Calculations on orthorhombic Sc3AsS2 (Immm, #71) with RPA@r²SCAN yield a formation energy of -1.91 eV per atom.

With MACE-MPA-0 (machine-learned potential), we obtain for tetragonal TaCs2OBr4Cl (I4mm, #107) a formation energy of -1.82 eV per atom.

Calculations on monoclinic Y2CuGa3 intermetallic (Cm, #8) with r2SCAN (remark: doubtful) yield a formation energy of -0.68 eV per atom.

Calculations on orthorhombic MgCa2AsSb (Cmc2_1, #36) with optPBE-vdW yield a formation energy of -1.04 eV per atom.

With PET-OMat-S (machine-learned potential), we obtain for monoclinic Pb2CaSrTeSeS2 (Pm, #6) a formation energy of -1.22 eV per atom.

With r2SCAN, we obtain for tetragonal Mg2LaAgF8 (magnesium lanthanum silver fluoride) (I4/mmm, #139) a formation energy of -3.42 eV per atom.

With r²SCAN+D3(BJ), we obtain for monoclinic P2Se (P2_1/m, #11) a formation energy of -0.02 eV per atom.

Calculations on tetragonal HfAgCu intermetallic (P4/nmm, #129) with r2SCAN yield a formation energy of -0.03 eV per atom.

With r2SCAN, we obtain for MnFe2Pd (I4/mmm) (remark: not the ground state) a formation energy of -0.03 eV per atom.

With rev-vdW-DF2, we obtain for hexagonal Hf2TiS3 (hafnium titanium sulfide) (P-62c, #190) (remark: doubtful: it includes the strain energy of another functional's geometry) a formation energy of -1.74 eV per atom.

Calculations on orthorhombic TaCoIrAl intermetallic (Pmmm, #47) with PBEsol yield a formation energy of -0.45 eV per atom.

With HSE06, we obtain for tetragonal Al2ZnSiP4 (I-42m, #121) a formation energy of -0.56 eV per atom.

With r2SCAN, we obtain for rhombohedral Ga5N2PAs2 (R3m, #160) a formation energy of -0.23 eV per atom.

Calculations on trigonal V4Mg2CN (P-3m1, #164) with SCAN yield a formation energy of -0.47 eV per atom.

With HSE06, we obtain for hexagonal WHfSe2Te2 (P-6m2, #187) (remark: doubtful: it includes the strain energy of another functional's geometry) a formation energy of -0.53 eV per atom.

With r2SCAN, we obtain for monoclinic SrAuO2 (strontium gold oxide) (C2/m, #12) a formation energy of -1.72 eV per atom.

With r²SCAN+D3(BJ), we obtain for tetragonal Ca2AlN4 (calcium aluminum nitride) (I4/mmm, #139) a formation energy of -0.16 eV per atom.

Calculations on VMoWS4 (Cm) with MACE-MPA-0 (machine-learned potential) (remark: not the ground state) yield a formation energy of -0.70 eV per atom.

Calculations on tetragonal ScTi2RuN (scandium titanium ruthenium nitride) (I4/mcm, #140) with rev-vdW-DF2 (remark: doubtful: it includes the strain energy of another functional's geometry) yield a formation energy of -1.07 eV per atom.

With r2SCAN, we obtain for tetragonal In2PSb (I-42d, #122) a formation energy of -0.29 eV per atom.

With PBEsol, we obtain for Ba2BiSbO6 (R-3) a formation energy of -2.11 eV per atom.

With LAK, we obtain for tetragonal TiNiSb (titanium nickel antimonide) (P4/nmm, #129) a formation energy of -0.34 eV per atom.

Calculations on rhombohedral CaCdBr2 (calcium cadmium bromide) (R-3m, #166) with PET-OMat-S (machine-learned potential) (remark: doubtful: it relaxed to a cell whose proportions differ from the given one's by over 8%) yield a formation energy of -1.51 eV per atom.

Calculations on rhombohedral MoRh intermetallic (R-3m, #166) with PET-OMAD-S (machine-learned potential) yield a formation energy of -0.05 eV per atom.